DFT results

[DFT (r2SCAN)] Sc₃MgCu₄ [R-3m]: interband contribution to ε_2 at 0.5 eV = 106, interband contribution to ε_2 at 0.75 eV = 39, interband contribution to ε_2 at 1 eV = 22, interband contribution to ε_2 at 1.25 eV = 13, interband contribution to ε_2 at 1.5 eV = 7.8, interband contribution to ε_2 at 2 eV = 6.6
[DFT (r2SCAN)] Ca₃Au₂Ge₃ [Cmcm]: interband contribution to ε_2 at 3 eV = 14, interband contribution to ε_2 at 5 eV = 5.9
[DFT (r2SCAN)] AgZn₃ [Cmcm]: interband contribution to ε_2 at 3 eV = 13, interband contribution to ε_2 at 5 eV = 2.4
[DFT (r2SCAN)] YHfNi2P2 [P63/mmc]: interband contribution to ε_2 at 3 eV = 9.6, interband contribution to ε_2 at 5 eV = 11
[DFT (r2SCAN)] Ti₂Pt₉Sb [P4/mmm]: interband contribution to ε_2 at 3 eV = 28, interband contribution to ε_2 at 5 eV = 7.8
[r2SCAN+rVV10] La₆AuAs₅ [C2/m]: interband contribution to ε_2 at 3 eV = 8.2, interband contribution to ε_2 at 5 eV = 8.2
[DFT (r2SCAN)] YbAgSi [P-62m]: interband contribution to ε_2 at 0.5 eV = 47, interband contribution to ε_2 at 0.75 eV = 26, interband contribution to ε_2 at 1 eV = 16, interband contribution to ε_2 at 1.25 eV = 12, interband contribution to ε_2 at 1.5 eV = 11, interband contribution to ε_2 at 2 eV = 13
[DFT (r2SCAN)] Zr₂Ti₃Ni₂ [C2/m]: interband contribution to ε_2 at 0.5 eV = 73, interband contribution to ε_2 at 0.75 eV = 55, interband contribution to ε_2 at 1 eV = 42, interband contribution to ε_2 at 1.25 eV = 35, interband contribution to ε_2 at 1.5 eV = 32, interband contribution to ε_2 at 2 eV = 21
[DFT (r2SCAN)] Zn₅In [P4/mmm]: interband contribution to ε_2 at 0.5 eV = 129, interband contribution to ε_2 at 0.75 eV = 99, interband contribution to ε_2 at 1 eV = 33, interband contribution to ε_2 at 1.25 eV = 17, interband contribution to ε_2 at 1.5 eV = 11, interband contribution to ε_2 at 2 eV = 19
[DFT (r2SCAN)] Zr₂CuAs [P2₁/m]: interband contribution to ε_2 at 0.5 eV = 42, interband contribution to ε_2 at 0.75 eV = 25, interband contribution to ε_2 at 1 eV = 18, interband contribution to ε_2 at 1.25 eV = 15, interband contribution to ε_2 at 1.5 eV = 14, interband contribution to ε_2 at 2 eV = 13
[DFT (r2SCAN)] Sc₂HfTiP₄ [P2/m]: interband contribution to ε_2 at 0.5 eV = 19, interband contribution to ε_2 at 0.75 eV = 14, interband contribution to ε_2 at 1 eV = 12, interband contribution to ε_2 at 1.25 eV = 11, interband contribution to ε_2 at 1.5 eV = 10, interband contribution to ε_2 at 2 eV = 10
[DFT (r2SCAN)] La₂NiRh₃Sn₄ [P-4m2]: interband contribution to ε_2 at 0.5 eV = 78, interband contribution to ε_2 at 0.75 eV = 46, interband contribution to ε_2 at 1 eV = 29, interband contribution to ε_2 at 1.25 eV = 16, interband contribution to ε_2 at 1.5 eV = 14, interband contribution to ε_2 at 2 eV = 12
[DFT (r2SCAN)] Rh2Ga [I4/mmm]: interband contribution to ε_2 at 3 eV = 13, interband contribution to ε_2 at 5 eV = 6.4
[DFT (r2SCAN)] Pd2CuBi [Fm-3m]: interband contribution to ε_2 at 3 eV = 15, interband contribution to ε_2 at 5 eV = 6.7
[DFT (r2SCAN)] Ni₃Zn₂Al [P-3m1]: interband contribution to ε_2 at 3 eV = 5.2, interband contribution to ε_2 at 5 eV = 7.1
[DFT (r2SCAN)] Ag₂SnBi [P4/mmm]: interband contribution to ε_2 at 0.5 eV = 76, interband contribution to ε_2 at 0.75 eV = 67, interband contribution to ε_2 at 1 eV = 50, interband contribution to ε_2 at 1.25 eV = 32, interband contribution to ε_2 at 1.5 eV = 25, interband contribution to ε_2 at 2 eV = 19
[r2SCAN+rVV10] USbTe [P4/nmm]: interband contribution to ε_2 at 0.5 eV = 22, interband contribution to ε_2 at 0.75 eV = 20, interband contribution to ε_2 at 1 eV = 31, interband contribution to ε_2 at 1.25 eV = 12, interband contribution to ε_2 at 1.5 eV = 7.7, interband contribution to ε_2 at 2 eV = 5.4
[DFT (r2SCAN)] SrAu₆Al₃ [P1]: interband contribution to ε_2 at 3 eV = 9.2, interband contribution to ε_2 at 5 eV = 4.5
[DFT (r2SCAN)] Pd₆AuBi₂ [C2/m]: interband contribution to ε_2 at 0.5 eV = 93, interband contribution to ε_2 at 0.75 eV = 50, interband contribution to ε_2 at 1 eV = 36, interband contribution to ε_2 at 1.25 eV = 30, interband contribution to ε_2 at 1.5 eV = 25, interband contribution to ε_2 at 2 eV = 18
[DFT (r2SCAN)] Ba₃Cu₄As₄ [C2/m]: interband contribution to ε_2 at 3 eV = 9.2, interband contribution to ε_2 at 5 eV = 7.4
[DFT (r2SCAN)] V₂IrN [R3m]: interband contribution to ε_2 at 3 eV = 21, interband contribution to ε_2 at 5 eV = 9.0
[DFT (r2SCAN)] Ca₃PdSi₃ [Cmcm]: interband contribution to ε_2 at 3 eV = 9.5, interband contribution to ε_2 at 5 eV = 7.1
[DFT (r2SCAN)] Sr₃Zn₂In₂ [C2/m]: interband contribution to ε_2 at 3 eV = 6.7, interband contribution to ε_2 at 5 eV = 3.9
[DFT (r2SCAN)] Sc₃Rh₃Ga₈ [Immm]: interband contribution to ε_2 at 3 eV = 17, interband contribution to ε_2 at 5 eV = 10
[DFT (r2SCAN)] Y₂AuZn [P4/mmm]: interband contribution to ε_2 at 3 eV = 10, interband contribution to ε_2 at 5 eV = 4.9
[DFT (r2SCAN)] LaTaNbGe₂ [I-4m2]: interband contribution to ε_2 at 0.5 eV = 25, interband contribution to ε_2 at 0.75 eV = 21, interband contribution to ε_2 at 1 eV = 16, interband contribution to ε_2 at 1.25 eV = 20, interband contribution to ε_2 at 1.5 eV = 24, interband contribution to ε_2 at 2 eV = 23
[DFT (r2SCAN)] Y4ZrP5 [I4/mmm]: interband contribution to ε_2 at 0.5 eV = 11, interband contribution to ε_2 at 0.75 eV = 3.9, interband contribution to ε_2 at 1 eV = 3.5, interband contribution to ε_2 at 1.25 eV = 7.5, interband contribution to ε_2 at 1.5 eV = 9.0, interband contribution to ε_2 at 2 eV = 11
[DFT (r2SCAN)] CaSc2MgAu4 [R-3m]: interband contribution to ε_2 at 0.5 eV = 120, interband contribution to ε_2 at 0.75 eV = 68, interband contribution to ε_2 at 1 eV = 32, interband contribution to ε_2 at 1.25 eV = 16, interband contribution to ε_2 at 1.5 eV = 9.1, interband contribution to ε_2 at 2 eV = 11
[DFT (r2SCAN)] BaMgAl₂Si [Imm2]: interband contribution to ε_2 at 3 eV = 19, interband contribution to ε_2 at 5 eV = 4.7
[DFT (r2SCAN)] CaY2Ge2 [P4/mbm]: interband contribution to ε_2 at 0.5 eV = 15, interband contribution to ε_2 at 0.75 eV = 13, interband contribution to ε_2 at 1 eV = 16, interband contribution to ε_2 at 1.25 eV = 15, interband contribution to ε_2 at 1.5 eV = 20, interband contribution to ε_2 at 2 eV = 18
[DFT (r2SCAN)] WMoNi2P4 [P-6m2]: interband contribution to ε_2 at 0.5 eV = 30, interband contribution to ε_2 at 0.75 eV = 34, interband contribution to ε_2 at 1 eV = 25, interband contribution to ε_2 at 1.25 eV = 20, interband contribution to ε_2 at 1.5 eV = 18, interband contribution to ε_2 at 2 eV = 19
[DFT (r2SCAN)] Ti4AlSi7 [I-4m2]: interband contribution to ε_2 at 3 eV = 20, interband contribution to ε_2 at 5 eV = 16